Computed values

When TiPdAs (titanium palladium arsenide) (space group P-62m) is calculated with MS-PBEl, the mean density of states in a window of roughly ±0.2 eV centred on EF is 0.504 states/eV per atom, the spin polarisation near the Fermi level is 32.17 % and the maximum local spin moment is 0.557 μ_B.
We ran r²SCAN+SOC on CaIr2C2 (calcium iridium carbide) (space group Fddd) and found that its mean density of states in a window of roughly ±0.2 eV centred on EF is 0.415 states/eV per atom.
We ran PBEsol+SOC on the Y-La-Cu compound Y2LaCu (space group P4mm) and found that its mean density of states in a window of roughly ±0.2 eV centred on EF is 1.497 states/eV per atom.
We ran DFT-HSE06 on SrPtAl3 (space group I4mm) and found that its mean density of states in a window of roughly ±0.2 eV centred on EF is 0.368 states/eV per atom, its isotropic shear modulus μ (Hill approximation) is 39.30 GPa, its Hill-averaged Young's modulus is 101.1 GPa, its elastic constant C11 is 133.0 GPa, its elastic constant C12 is 28.41 GPa and its elastic constant C13 is 65.29 GPa.
We ran DFT-PBEsol on the Zr-Hf-Ru compound ZrHfRu2 (space group Fm-3m) (lattice fixed to that of ZrNbRu2) and found that its mean density of states in a window of roughly ±0.2 eV centred on EF is 0.227 states/eV per atom, its mean Fermi speed is 5.050 10⁵ m/s, its unscreened plasma energy averaged over polarisation directions is 4.689 eV and its orientation-averaged ρλ product is 17.78 10⁻¹⁶ Ω m².
When the Ba-Ru-Sn compound BaRu2Sn (space group R-3m) is calculated with SCAN+rVV10, the mean density of states in a window of roughly ±0.2 eV centred on EF is 0.549 states/eV per atom, the mean Fermi speed is 4.294 10⁵ m/s, the spin polarisation near the Fermi level is 36.81 % and the maximum local spin moment is 0.760 μ_B.
We ran DFT-HSE06 on KAgSbCl6 (space group C2) (lattice fixed to that of KAgBiCl6) (remark: doubtful: the average over energy may be far from the value at the Fermi level itself, and can even change the other way) and found that its mean density of states in a window of roughly ±0.2 eV centred on EF is 0.593 states/eV per atom.
When the Ti-W-Pt-Al compound TiWPtAl3 (space group Amm2) (-3% uniaxial deformation along [010], cell otherwise fixed) is calculated with AM05, the mean density of states in a window of roughly ±0.2 eV centred on EF is 0.297 states/eV per atom.
We ran DFT-r2SCAN on the La-Ag-Zn compound LaAg2Zn (space group R-3m) and found that its mean density of states in a window of roughly ±0.2 eV centred on EF is 0.683 states/eV per atom, its mean Fermi speed is 4.838 10⁵ m/s, its unscreened plasma energy averaged over polarisation directions is 5.093 eV, its in-plane Drude plasma frequency is 5.814 eV, its free-carrier plasma energy in the c direction is 3.193 eV and its orientation-averaged ρλ product is 11.62 10⁻¹⁶ Ω m².
We ran DFT-PBEsol on TiAl2 (space group P6222) (on the lattice of TiSi2) and found that its mean density of states in a window of roughly ±0.2 eV centred on EF is 1.258 states/eV per atom.
When HfZrPtTe6 (hafnium zirconium platinum telluride) (space group P3m1) is calculated with DFT (LDA), the mean density of states in a window of roughly ±0.2 eV centred on EF is 0.318 states/eV per atom.
When Ti2Pt2Ag2InAl (space group P-4m2) is calculated with DFT-HSE06, the mean density of states in a window of roughly ±0.2 eV centred on EF is 0.308 states/eV per atom.
We ran DFT-PBEsol on Ta3Al2Si4 (tantalum aluminum silicide) (space group C2) (lattice fixed to that of Mo3Al2Si4) and found that its mean density of states in a window of roughly ±0.2 eV centred on EF is 0.172 states/eV per atom.
When the Y-Au-Zn compound Y2AuZn (space group P4/mmm) is calculated with DFT-HSE06, the mean density of states in a window of roughly ±0.2 eV centred on EF is 0.482 states/eV per atom, the mean Fermi speed is 5.128 10⁵ m/s, the isotropic shear modulus μ (Hill approximation) is 41.59 GPa, the Hill-averaged Young's modulus is 105.0 GPa, the elastic constant C11 is 120.9 GPa and the elastic constant C12 is 55.59 GPa.
We ran DFT-PBEsol on the Ca-Ag-Al-Sn compound Ca3AgAl3Sn2 (space group P-62m) and found that its mean density of states in a window of roughly ±0.2 eV centred on EF is 0.266 states/eV per atom, its isotropic shear modulus μ (Hill approximation) is 41.24 GPa, its Hill-averaged Young's modulus is 99.41 GPa, its elastic constant C11 is 100.7 GPa, its elastic constant C12 is 34.98 GPa and its elastic constant C13 is 29.17 GPa.
When 1T-palladium diselenide (space group P-3m1) is calculated with DFT-HSE06, the mean density of states in a window of roughly ±0.2 eV centred on EF is 0.293 states/eV per atom and the mean Fermi speed is 4.919 10⁵ m/s.
When V4AuC2S (space group P-6m2) is calculated with DFT-PBEsol, the mean density of states in a window of roughly ±0.2 eV centred on EF is 0.681 states/eV per atom, the isotropic shear modulus μ (Hill approximation) is 102.8 GPa, the Hill-averaged Young's modulus is 266.3 GPa, the elastic constant C11 is 355.9 GPa, the elastic constant C12 is 116.7 GPa and the elastic constant C13 is 166.1 GPa.
When FeCo3Cu2 (space group P2/m) is calculated with DFT-r2SCAN, the mean density of states in a window of roughly ±0.2 eV centred on EF is 0.605 states/eV per atom, the spin polarisation near the Fermi level is -55.58 % and the maximum local spin moment is 2.958 μ_B.
We ran DFT-r2SCAN on the Ba-Al-Au-Ga compound BaAlAu2Ga (space group I-4m2) and found that its mean density of states in a window of roughly ±0.2 eV centred on EF is 0.524 states/eV per atom, its unscreened plasma energy averaged over polarisation directions is 5.240 eV, its in-plane Drude plasma frequency is 5.825 eV, its free-carrier plasma energy in the c direction is 3.808 eV, its orientation-averaged ρλ product is 12.79 10⁻¹⁶ Ω m² and its in-plane ρ0 × λ (⊥ c) is 10.45 10⁻¹⁶ Ω m².
We ran DFT-r2SCAN on YHfIr2Al (space group I-4m2) and found that its mean density of states in a window of roughly ±0.2 eV centred on EF is 0.649 states/eV per atom.
When the Re-Fe-In compound ReFe2In (space group Fm-3m) is calculated with DFT (LDA), the mean density of states in a window of roughly ±0.2 eV centred on EF is 1.138 states/eV per atom, the mean Fermi speed is 1.968 10⁵ m/s, the spin polarisation near the Fermi level is 59.10 %, the isotropic shear modulus μ (Hill approximation) is 36.09 GPa, the Hill-averaged Young's modulus is 103.4 GPa and the elastic constant C11 is 268.5 GPa.
When HfZr3Pd2 (space group P4mm) is calculated with vdW-DF-cx, the mean density of states in a window of roughly ±0.2 eV centred on EF is 0.665 states/eV per atom.
We ran DFT-PBEsol on Sr2IrRuFe2Si4 (space group C222) and found that its mean density of states in a window of roughly ±0.2 eV centred on EF is 0.651 states/eV per atom, its spin polarisation near the Fermi level is -7.93 % and its maximum local spin moment is 0.254 μ_B.
We ran DFT-r2SCAN on the Ni-Cu-In compound Ni2CuIn (space group P4/mmm) (lattice fixed to that of Pd2CuIn) and found that its mean density of states in a window of roughly ±0.2 eV centred on EF is 0.432 states/eV per atom, its mean Fermi speed is 3.677 10⁵ m/s, its maximum local spin moment is 0.000 μ_B, its unscreened plasma energy averaged over polarisation directions is 3.954 eV, its in-plane Drude plasma frequency is 3.386 eV and its free-carrier plasma energy in the c direction is 4.898 eV.
We ran DFT-HSE06 on SrLaAg2Sb2 (strontium lanthanum silver antimonide) (space group P-3m1) (lattice fixed to that of SrLaPd2Sb2) and found that its mean density of states in a window of roughly ±0.2 eV centred on EF is 0.305 states/eV per atom.
We ran OFR2 on Heusler MnCo2Sn and found that its mean density of states in a window of roughly ±0.2 eV centred on EF is 0.360 states/eV per atom, its mean Fermi speed is 5.127 10⁵ m/s, its spin polarisation near the Fermi level is 68.18 % and its maximum local spin moment is 3.263 μ_B. Experiment gives MnCo2Sn (Fm-3m) an ordered moment of 3.6 μB (L2_1, for Mn).
When the Mg-Sc-Zn compound Mg2ScZn (space group P4mm) is calculated with WC, the mean density of states in a window of roughly ±0.2 eV centred on EF is 0.817 states/eV per atom.
We ran DFT (LDA) on hexagonal close-packed strontium and found that its mean density of states in a window of roughly ±0.2 eV centred on EF is 1.427 states/eV per atom and its mean Fermi speed is 2.252 10⁵ m/s.
We ran r²SCAN+D3(BJ) on SrSbAs (space group P3m1) and found that its mean density of states in a window of roughly ±0.2 eV centred on EF is 0.194 states/eV per atom.
When Sc4SnB2Se (space group P-6m2) is calculated with HISS, the mean density of states in a window of roughly ±0.2 eV centred on EF is 0.451 states/eV per atom.
When Cs2KAgF6 (cesium potassium silver fluoride) (space group Fm-3m) is calculated with SCAN (remark: doubtful: a missing or small moment may come from starting with too little spin, or none), the mean density of states in a window of roughly ±0.2 eV centred on EF is 1.047 states/eV per atom.
When the Ta-W-Ti compound Ta4W2Ti3 (space group P-3m1) (lattice fixed to that of Ta4W2Mo3) is calculated with DFT-HSE06, the mean density of states in a window of roughly ±0.2 eV centred on EF is 1.099 states/eV per atom.